DFT results

formula	space group	system	theory	remark	result
Hf2N	Pnnm	neutral H interstitial, 24-atom cell, N-rich	HSE06	doubtful: it includes the strain energy of another functional's geometry	defect formation enthalpy ΔHf -0.51 eV
RbMgAs	P4/nmm	-	PET-OMat-S (machine-learned potential)	-	mean atomic volume 29.6 Å³/atom
LaAlTa₂O₈	Cm	-	HSE06	-	formation energy per atom -3.11 eV/atom
Ba₃LaSn₂O₉	P-3m1	V_Ba× center (site 1 of 2), calculated in a cell of 30 atoms	HISS	-	density of states N(E) averaged over approximately EF ± 0.4 eV 0.620 states/eV per atom
NaLi₂H₃N₂	Pm	C_N center (4-fold site), 1-in-8 replacement	r2SCAN	-	total magnetization of the cell 1 μ_B; largest on-site spin moment 0.189 μ_B
TiCu₂ (10-10)	P6/mmm	d_slab = 3.6 Å	PET-OMat-S (machine-learned potential)	-	surface energy 2.02 J/m^2
Pt3CuAl2	P4/mmm	(110) surface, 6.0 Å film	HSE12s+SOC	doubtful: it includes the strain energy of another functional's geometry	surface energy 1.68 J/m^2
In₆SnP₄As₂Sb	C2	intermediate pair	vdW-DF-cx	doubtful: it includes the strain energy of another functional's geometry	pair association energy (negative favors association) -0.007 eV
BaCuSi2P3	P21/m	La substituting for Ba, 1 in 6	r2SCAN+SOC	doubtful: it includes the strain energy of another functional's geometry	substitutional energy 0.92 eV
Pt₃Ni₂Al (010)	Cmmm	d_slab = 5.8 Å	EAM (force field)	-	surface energy 2.01 J/m^2
Sr₄InAu₃N₄	I4mm	-	SevenNet-0 (machine-learned potential)	doubtful: the cell and its end members may not have kept one structure	enthalpy of mixing ΔH_mix from the P4/nmm end members SrInN and SrAuN -44.62 meV atom⁻¹
trirutile-type NiTa₂O₆	-	Te_Ta center, 1-in-8 replacement	r2SCAN	doubtful: the moment doesn't fit the electron count, so bands are partly filled on this k-mesh	total magnetization of the cell 7.667 μ_B; largest on-site spin moment 1.687 μ_B
ZrGe2N4	I-42d	-	r2SCAN	-	mean atomic volume 11.8 Å³/atom
YZr₃N₄	Pm-3m	V_Y× center, calculated in a cell of 32 atoms	v2-sregTM	-	density of states N(E) averaged over approximately EF ± 0.4 eV 0.245 states/eV per atom
TaMoS₄	P-6m2	Ta_Mo× center, 24-atom host supercell, chemical potentials taken from the elemental phases	PET-OMAD-S (machine-learned potential)	doubtful: it includes the strain energy of another functional's geometry	defect formation enthalpy ΔHf -0.83 eV
Cs₂NaTlF₆	Fm-3m	-	DD-r2SCANH	-	theoretical width of the largest electronic gap close to EF 8.593 eV; theoretical HOMO-LUMO energy gap ΔEHL 8.593 eV